DFT results

formula, space group, system, theory, remark, result, measured
SnSi2, Cm, "point defect C_Sn (site 1 of 4), C doping level: 8.33%", PBE, -, calculated gap between the highest occupied and lowest unoccupied levels 0.107 eV, -
3R-WS2, R3m, "Se substituting for S (site 1 of 2), 1 in 24", LDA, -, calculated largest energy gap near the Fermi level 0.986 eV; calculated gap between the highest occupied and lowest unoccupied levels 0.986 eV, "undoped WS2 (3R, R3m): optical gap 2.07 eV"
InSc2N3 (110) surface, I4/mmm, 9.2 Å thin film, LDA, doubtful: it includes the strain energy of another functional's geometry, surface energy σ 1.38 J/m2, -
W3MoO12, P4, "neutral O vacancy (site 5 of 6), 32-atom cell, from the pure elements", PBEsol, -, defect formation energy 2.94 eV, -